crystal  symmetry  system  functional  remark  result  expt.
Cu3Pt2Co2  C2/m  (001) face, thickness t = 11.9 Å  HSE06 hybrid DFT  doubtful: it includes the strain energy of another functional's geometry  surface energy γ 1.6 J m⁻²  -
D019 Ti3In  P63/mmc  (10-10) surface, 5.1 Å film  DFT-LDA  -  work function φ 4.1 eV  -
hafnon (hafnium(IV) silicate)  -  Mn_Hf defect, 1 of 6 replaced  PBEsol+SOC  -  total spin moment ms of the cell 2.999 μ_B; highest spin magnetic moment among all atomic sites 3.235 μ_B; largest orbital moment magnitude on any atom 0.064 μ_B  -
SnZrS2Se2  Pmn21  -  r2SCAN+D3(BJ)  doubtful: it includes the strain energy of another functional's geometry  ΔHf -1.1 eV atom⁻¹  -
D024 TiPt3  P63/mmc  (0001) surface, 6.7 Å film  r2SCAN+D3(BJ)-ATM+SOC  -  surface energy γ 2.2 J m⁻²  -
NiPdTaTe3  -  neutral Pd_Ni defect in a sheet, supercell of 36 atoms  DFT (PBEsol)  doubtful  average DOS within approximately ±0.4 eV of the Fermi level 0.460 states/eV per atom  -
Ga2Al3BAs6  Cm  neutral Al interstitial, 72-atom cell  r2SCAN+D3(BJ)  -  total spin moment ms of the cell 1 μ_B; highest spin magnetic moment among all atomic sites 0.089 μ_B  -
NiIr2Ru3  P3m1  (11-20) face, thickness t = 8.1 Å  r2SCAN meta-GGA  -  surface energy γ 3.3 J m⁻²  -
Sc7YN8  Fm-3m  neutral V_N defect (next to 5 Sc and 1 Y), 32-atom cell, chemical potentials of the pure elements  HSE06 hybrid DFT  doubtful: it includes the strain energy of another functional's geometry  E_form 3.7 eV  -
Fe4Ni  R-3m  -  DFT (PBEsol)  doubtful  bulk modulus B0 210 GPa  Fe0.8Ni0.2 (alloy, ε (hcp), P63/mmc): bulk modulus = 171.8 GPa (high-pressure phase, extrapolated to zero pressure, diamond-anvil XRD)
AlTa2C  R3m  (11-20) face, thickness t = 9.2 Å  MS-B86bl  -  average DOS within approximately ±0.2 eV of the Fermi level 0.464 states/eV per atom  -
Hf6In2N  P-3m1  (0001) surface, 10.2 Å film  HSE06 hybrid DFT  doubtful: it includes the strain energy of another functional's geometry  surface energy γ 1.8 J m⁻²  -
Tl3AgTe2  P21/c  Cd_Tl defect (12-fold site), 1 of 12 replaced  DFT-LDA  doubtful: it includes the strain energy of another functional's geometry  ΔE_sub 0.7 eV  -
NbW3S6Te2  P3m1  -  SCAN+rVV10  -  average DOS within approximately ±0.4 eV of the Fermi level 0.266 states/eV per atom  -
W3Mo3Si2  R32  -  RPA@r2SCAN  -  mixing enthalpy with respect to Pm-3n Mo3Si and Pm-3n W3Si -7.410 meV per atom  -
Ga2CdSe2Te2  P1  Pb_Ga defect (site 1 of 2), doped with 10% lead  r2SCAN meta-GGA  -  lattice parameter a 5.979 Å; length of lattice vector b 6.048 Å; cell length c 7.112 Å; mean distance between the dopant and its 4 nearest neighbours 2.908 Å; relative variation of the volume per atom 1.635 %  -
HgCdTl4Se4  P2/m  -  N12  -  mean atomic volume 32 A^3/atom  -
Zn3HgO4  Pmn21  Au_Hg defect, 1 of 4 replaced  r2SCAN+D4  doubtful: it includes the strain energy of another functional's geometry  ΔE_sub 2.0 eV  -
Sn2Ir2Ca  P4/nmm  (110) face, thickness t = 4.4 Å  SCAN+rVV10  doubtful  average DOS within approximately ±0.2 eV of the Fermi level 0.494 states/eV per atom  -
PdCo2Ge2  P4/mbm  (100) surface, 6.8 Å film  r2SCAN meta-GGA  -  average DOS within approximately ±0.2 eV of the Fermi level 0.662 states/eV per atom; spin polarisation in the vicinity of the Fermi level -31.32 %; highest spin magnetic moment among all atomic sites 1.764 μ_B  -
ZnHg2Te3  Cc  (010) face, thickness t = 13.5 Å  HSE06 hybrid DFT  -  average nearest-neighbor distance ⟨dNN⟩ 2.690 Å; slab thickness between the outermost nuclei 11.94 Å; minimum interatomic distance 2.591 Å  -
Sn2In6AgAu7  Pmm2  Bi_Sn defect (next to 2 Ag and 5 Au), 1 of 4 replaced  GAM  -  average DOS within approximately ±0.4 eV of the Fermi level 0.322 states/eV per atom  -
Ni5Co6Fe  Immm  -  PET-OMat-S (machine-learned potential)  -  ΔHf 0.0 eV atom⁻¹  -
SnPbCd2K4  Amm2  -  PET-OMAD-S (machine-learned potential)  -  mean atomic volume 37 A^3/atom  -
FeCo2Si  Fm-3m  Ru_Co defect, 1 of 16 replaced  OFR2  doubtful: it includes the strain energy of another functional's geometry  ΔE_sub 0.3 eV  -
Cd3O2Cl2  P21/c  (001) face, thickness t = 6.0 Å  r2SCAN meta-GGA  -  average nearest-neighbor distance ⟨dNN⟩ 2.232 Å; slab thickness between the outermost nuclei 5.657 Å; minimum interatomic distance 2.056 Å  -
PtTeSe4  P-1  sheet, 2 layers  optB88-vdW  -  EA 4.9 eV  -
Bi4Ti  C2/c  Zr_Ti defect, 1 of 6 replaced  HSE12s  -  average DOS within approximately ±0.4 eV of the Fermi level 0.534 states/eV per atom  -
Sn4Ge3  P1  neutral V_Ge defect (site 5 of 6), supercell of 28 atoms  r2SCAN meta-GGA  doubtful: a label or description may not fit the structure that was computed  average outward movement of the atoms coordinating the defect site -0.539 Å  -
Ni6Fe5Ge  Immm  -  DFT (PBEsol)  -  mean atomic volume 11 A^3/atom  -
VMoSi  P-62m  -  PET-OMat-S (machine-learned potential)  -  ΔHf -0.4 eV atom⁻¹  -
Au4Ta  I4/mmm  (110) face, thickness t = 4.1 Å  DFT (PBEsol)  -  surface energy γ 1.6 J m⁻²  -